Simulation summary

compound	symmetry	case	method	remark	result
gas-phase reaction TiCl3 → TiCl2 + Cl	-	-	r2SCAN-D4//PBE0-D3(BJ)	-	enthalpy of reaction at 298 K 455.6 kJ mol⁻¹
gas-phase DI channel e⁻ + ReO₂F₃ → 2e⁻ + ReO₂F₂⁺ + F	-	-	r2SCAN-D4//ωB97X-D3(BJ)	not checked against measurements	E_th (thermochemical, 0 K) 13.53 eV
single gas-phase pair of neutral Y and Ba atoms	-	lowest-lying state found, unrestricted orbitals	scalar-relativistic r2SCAN	-	expectation value of S² at a separation of 0.8 Å 0.76; expectation value of S² at a separation of 0.9 Å 3.76; expectation value of S² at a separation of 1 Å 3.76; expectation value of S² at a separation of 1.1 Å 3.76; expectation value of S² at a separation of 1.2 Å 0.77; expectation value of S² at a separation of 1.3 Å 8.76
Ge(100)-(2×1):Cl with one Cl per dimer atom	-	etch step (*Ge)2(*GeCl)GeCl + HF(g) → (*Ge)2(*GeCl)GeF + HCl(g) (HF replacing Cl), simulation cell of 1.28 nm²	transition-state theory on RPBE//r2SCAN+rVV10	r2SCAN+rVV10 missed its lab check on barriers	log10 of the reaction rate per free site in s⁻¹ from the gas phase at 1 Torr and 25 °C -18.2; log10 of the reaction rate per free site in s⁻¹ from the gas phase at 1 Torr and 250 °C -9.2; log10 of the reaction rate per free site in s⁻¹ from the gas phase at 1 Torr and 600 °C -4.3
Si–O bond scission in aqueous Si(OH)₂F-OSi(OH)₃, a molecular model of SiO₂, by H2O with the aid of HF	-	3 additional explicit water molecules, 1 M etchant, associative mechanism	PBE0-D3(BJ)/SMD//B3LYP-D4	this method missed its lab check; in ωB97M-V/SMD it lies below a neighboring minimum, so is no barrier from that side	first transition-state free energy referenced to the reactants at infinite separation (silicon–oxygen bond formation, 25 °C) 43.6 kJ mol⁻¹
GaN	-	Cl interstitial, at the global minimum of its migration energy profile	DFT-HSE06	a rival form or path lies close; not checked against measurements	lowest eigenvalue of the elastic dipole tensor in charge state -1, with the Fermi level at the VBM (positive for lattice expansion) 17.1 eV; intermediate principal double-force moment of the defect (elastic dipole, positive = expansive), charge -1, Fermi level at the top of the valence band 17.1 eV; highest principal component of the elastic dipole tensor, P_max (charge state -1, Fermi level at the valence band maximum, positive for expansion of the host) 45.2 eV
the gas-phase reaction Bi(OiPr)3 → Bi(OiPr)2 + OiPr	-	-	PBE0-D3(BJ)	-	interatomic distance from bismuth to the oxygen atom of the leaving ligand in the reactant 2.053 Å; total Wiberg-Mayer bond order to the leaving ligand 0.74; k_rel (relaxed force constant) of the bond undergoing dissociation 265 N/m; atoms-in-molecules (AIM) charge on the leaving ligand in the reactant -0.60 e; non-ZPE-corrected dissociation energy to fragments in their unrelaxed geometries 301 kJ mol⁻¹
reaction Mo(CH3NCH2)(N(CH3)2)* → Mo(N(CH3)2)* + CH3NCH2* on Mo(111)	-	-	optB88-vdW//rev-vdW-DF2	this method puts whole depositions too far uphill	reaction energy E_rxn, non-interacting separate adsorbates -0.08 eV
reaction Ti(C2H5)CpCl2* → TiCpCl2* + C2H5* on Al-terminated Al3Ti(110)	-	-	rev-vdW-DF2	this method puts whole depositions too far uphill; a bond is so stretched that an adsorbate may be little more than its pieces	reaction energy E_rxn, non-interacting separate adsorbates -0.64 eV
bare Si(100), with buckled dimers (p(2×2))	-	W atom (in Cl2OW; bonded to O and 2 Cl, and to Si of the surface) of reacted WOCl4 (split into Cl2OW (on Si) and 2 × Cl (on Si)), coverage 0.85 per nm²	r2SCAN on r2SCAN+rVV10 geometries	other products may be lower; less sure, as electrons probably drifted into a level that the hole pulls down	final-state Bader charge of W, including the core-hole charge 0.92 e; adsorbate's uptake of Bader electrons in response to core ionisation (overstates the charge transfer) 0.92
amorphous indium-gallium oxide (1:1 In:Ga)	-	O atom (bonded to 1 In and 2 Ga; 3.16 Å from the defect) at an O vacancy (charge +2; the missing O was bonded to 1 In and 2 Ga; nearest metals Ga at 1.9 Å, In at 2.5 Å, Ga at 2.7 Å, In at 3.4 Å and Ga at 3.5 Å)	DFT-r2SCAN	such values missed their lab check; a learned potential made the glass; includes a lasting rearrangement of the glass	oxygen-17 quadrupolar coupling C_Q 4.25 MHz; asymmetry parameter of the nuclear quadrupole interaction 0.65
180° domain wall lying on (11-20) in R3c LiTaO₃	-	Y wall, both axes perpendicular to the polar direction strained by +1%	HSE06 on r2SCAN+rVV10 geometries	not checked against measurements	domain wall formation energy (DWE) 71.2 mJ/m²; energy barrier for domain-wall motion by one step, per unit area 15.7 mJ/m²
amorphous InGaZnO_x (In/Ga/Zn molar ratio 1/3/2)	-	O atom (neighbours Ga at 1.98 Å (which has 5 O), Zn at 1.98 Å (4 O), Ga at 2.02 Å (3 O), Zn at 2.05 Å (4 O); 3.27 Å from the defect) at an O vacancy holding one H (charge -1; as H on metal; the missing O was bonded to 1 In, 1 Ga and 2 Zn; nearest metals Zn at 1.4 Å, Ga at 1.6 Å, Zn at 2.3 Å, In at 2.4 Å and Ga at 3.4 Å)	DFT-r2SCAN	not checked against measurements; a learned potential made the glass; it may ionize in a larger cell; metals trap two of the electrons, and in HSE06 such forms are almost never as stable as charge +1; without the cell's charged background, about 0.2 eV higher per unit of positive charge; with the core hole its sign may differ	O 1s XPS binding energy shift (initial-state approximation) referenced to the mean of all O sites in the defect-free film 0.32 eV; defect-induced initial-state shift in the O 1s binding energy of the same atom -0.61 eV
monoclinic (P21/c) HfO2 with Y on 6.25% of the cation sites and Ta on 6.25% of the cation sites	-	stress-free, one quasi-random Hf28Y2Ta2O64 cell	r2SCAN+rVV10	-	β 99.2 degrees; volume/cation 34.43 Å3
gas-phase dissociative ionization e⁻ + MoCpH(CO)3 → MoCp(CO)3 + H⁺ + 2 e⁻	-	-	ωB97M-V//ωB97X-D3(BJ)	not checked against measurements	E_th (thermochemical, 0 K) 16.30 eV
(0001) facet of LaF₃	-	ligand transfer F* + SiCl2(CH3)2 → Cl* + SiFCl(CH3)2, which hands Cl to a top La atom (originally bonded to 9 F), surface area of 1.33 nm² per cell	r2SCAN+rVV10	other bonds change too	zero-point energy contribution to the activation energy from the adsorbed state 0.00 eV; ZPE correction to the transition-state energy (vs. separated reactants) 0.02 eV; zero-point vibrational energy correction to the overall reaction energy, separated reactants to separated products 0.01 eV
interstitial O at the coincidence interface of Pnma NiSi(010) with two sheets of graphene	-	one solute atom per 1.13 nm², matched at 4:21 surface cells, rotated by 12.6°, graphene strained by 2.4% and 1%	r2SCAN+rVV10	the same calculation in r2SCAN missed its lab check; an idealized interface, with no sites tried inside the graphene	effect of solute on work of separation, per solute atom, Rice-Wang (positive = cohesion-enhancing, negative = embrittling), NiSi-side fracture surface carrying the solute -0.18 eV; shift in the work of separation per unit interface area due to segregation, for cleavage leaving the solute on NiSi -0.03 J/m^2
beta-N₄Si₃	-	pair made of a vacancy on the N sublattice and O on the N site, at the global minimum of its migration energy profile	DFT-HSE06	a rival form or path lies close; the pair may not be bound; not checked against measurements	ΔV_rel (q = +2, E_F = E_V) -2.2 Å3; relaxation volume ΔV_rel of the +2 charge state, Fermi energy at the conduction band edge 2.2 Å3
clean W(110) surface	-	reaction MoOF4 → MoOF3* + F* at a full inhibitor layer of acetylacetone (enol) (bound by Hacac → C5H7O2* + ½ H2; 2.7 per nm²), cell footprint 1.48 nm², gas pressure set to 10 Pa	transition-state theory on rev-vdW-DF2//r2SCAN+rVV10	not checked against measurements; other bonds change too; with estimated vibrations	log10 k_r (reverse reaction, k_r in s⁻¹) at 400 °C 5.1
amorphous In-Ga-Zn oxide (In:Ga:Zn = 3:1:2)	-	Ga atom (bonded to 4 O; 3.71 Å from the defect) at an O vacancy holding one H (charge +1; as H on metal; the missing O was bonded to 3 In; nearest metals In at 2.0 Å, In at 2.3 Å, In at 2.5 Å, Zn at 3.6 Å and In at 3.7 Å)	HSE06 on r2SCAN geometries	such values missed their lab check; a learned potential made the glass	⁷¹Ga quadrupolar coupling constant C_Q 11.9 MHz
amorphous indium-zinc oxide (1:2 In:Zn)	-	Zn atom (bonded to 4 O; 3.87 Å from the defect) at an O vacancy holding two H (charge +2; as one H on metal and a hydroxyl; the missing O was bonded to 2 In and 2 Zn; nearest metals Zn at 1.9 Å, In at 2.0 Å, In at 2.3 Å, Zn at 3.0 Å and Zn at 3.5 Å)	DFT-r2SCAN	not checked against measurements; a learned potential made the glass; without the cell's charged background, about 0.2 eV higher per unit of positive charge; with the core hole its sign may differ	Zn 1s XPS binding energy shift (initial-state approximation) referenced to the mean of all Zn sites in the defect-free film -0.12 eV; defect-induced initial-state shift in the Zn 1s binding energy of the same atom 0.11 eV
Al(CH₃)₂BrCl surface species on an Al₃Ta(110) slab with aluminum termination	-	-	rev-vdW-DF2	-	adsorbate net charge from Bader charge analysis -0.91 e; ΔΦ (after minus before adsorption) at one adsorbate per 1.4 nm² 0.35 eV; maximum harmonic vibrational wavenumber of the adsorbate 3012 cm⁻¹
AbA BcB-stacked parallel heterobilayer of WS₂ atop MoS₂	-	stacking listed bottom to top, anions in uppercase, layers strained to a common in-plane lattice constant	rev-vdW-DF2 with spin-orbit coupling	not checked against measurements	Γ-point valence band edge referenced to the upper vacuum level -5.626 eV; layer 1 character of the valence-band maximum (bottom layer = 1) 39 %; layer 2 character of the valence-band maximum (bottom layer = 1) 61 %; energy of the conduction band bottom at K with the top-side vacuum level set to zero -4.457 eV; proportion of the conduction-band-edge state localised in layer 1 from the bottom 100 %; proportion of the conduction-band-edge state localised in layer 2 from the bottom 0.00 %
tetragonal (P4mm) BaTiO₃(001) sandwiched between SrO-terminated SrRuO₃(001) electrodes under short-circuit conditions	-	17-cation-layer film, TiO₂ termination, SrRuO₃ (cubic perovskite) strained to the film lattice, abrupt monodomain model	r2SCAN+rVV10	not checked against measurements	lower principal epitaxial strain of the electrode on the film (tensile positive) 1.2 %; first principal strain ε_1 of the electrode lattice-matched to the film (tension positive) 1.2 %
hexagonal LaRh₃Si₂	#191	at the r2SCAN equilibrium geometry	LAK	-	resistivity–mean free path product for transport along a, constant-λ approximation 41.7 ×10⁻¹⁶ Ω m²; (ρ₀λ)_c, constant mean free path 8.45 ×10⁻¹⁶ Ω m²; constant-mean-free-path ρλ (harmonic mean over the three principal axes) 18.0 ×10⁻¹⁶ Ω m²
bare C54 TiSi₂(001) surface	-	reaction HfCl4 → HfCl3* + Cl* at a full inhibitor layer of pyridine (bound by pyridine → C5H4N* + H*; 3.8 per nm²), less one molecule per cell,, A = 1.57 nm² per cell	r2SCAN+rVV10	the slab has a lower form	d(Hf–Cl) of the reacting pair at the TS 3.95 Å; d(Hf–Ti) of the reacting pair at the TS 3.41 Å; d(Cl–Ti) of the reacting pair at the TS 2.34 Å
the gas-phase dissociative electron attachment e⁻ + Zr(O)H2 → Zr(O)H⁻ + H	-	-	r2SCAN-D4//ωB97X-D3(BJ)	not checked against measurements	E_th (thermochemical, 0 K) 1.70 eV
hydroxylated monoclinic ZrO2(-111), with 4.5 bridging OH per nm²	-	HfCl4 adsorbed on a full inhibitor layer of ethanol (bound by EtOH + OH* → C2H5O* + H2O; 4.5 per nm²), less one molecule per cell,, 1.33 nm² cell	HSE06-D3(BJ)//r2SCAN+rVV10	not checked against measurements; includes a rearrangement of the surface	energy of molecular adsorption, with negative values meaning bound -3.21 eV
amorphous InGaZnO_x (In/Ga/Zn molar ratio 2/1/1)	-	Zn atom (bonded to 4 O at 1.92 to 2.06 Å), undefected host, quenched structure no. 6	LAK on r2SCAN geometries	such values missed their lab check; a learned potential made the glass	⁶⁷Zn C_Q 13.7 MHz
free-standing (110) film of 3 cation layers cut from zinc blende (F-43m) AlN	-	bare slab, Miller indices for a 4.4 × 4.4 × 4.4 Å cell	LDA on r2SCAN+rVV10 geometries	not checked against measurements	surface energy (mean of both faces) 2.69 J/m^2; energy difference ΔE relative to the bulk P63mc wurtzite polymorph 1549.0 meV per cation; energy of the crystal that it was cut from relative to the bulk wurtzite (P63mc) phase 45.3 meV per cation; unsigned vacuum potential jump ΔV_vac between opposite faces 0.00 eV
(101) face of α-cristobalite (SiO₂) bearing 4.9 single silanol groups per square nanometre	-	ordered monolayer of the aminosilane C16H34F3NSi (O-H* + R-SiMe2(NMe2) → O-SiMe2R* + HNMe2, R = 12,12,12-trifluorododecyl), molecules packed at 2.45 per nm², 2 to a cell	r2SCAN+rVV10 on rev-vdW-DF2 geometries	this kind of calculation missed its lab check; such changes were mostly too negative	Φ_coated − Φ_uncoated (step in E_vac at zero band bending) -0.45 eV
reaction WF₂(NH₂)(g) + e⁻ → WF₂(g) + NH₂⁻(g)	-	-	r2SCAN-D4//ωB97X-D3(BJ)	not checked against measurements; a ground state's spin is unsure	E_th (thermochemical, 0 K) 3.61 eV